Computed values

compound & system & method & remark & d$_{min}$(W–W) [Å] & maximum W–W bond length [Å] & interatomic distance of the W-O bond (substrate to adsorbate) [Å] \\
\hline
adsorbate-free W (110) facet & surface W atom (bonded to 10 W, and to O of the adsorbate; 0.1 Å above the adsorbate-free surface's top heavy atom; one of 2 alike) beside the adsorbed product of the step MoO2Cl* → MoO2* + Cl* (earlier: MoO2Cl2 dissociates at its bond to Cl), at a coverage of 0.88/nm² & r2SCAN+rVV10 & the product may have lower forms & 2.67 & 3.20 & 2.13 \\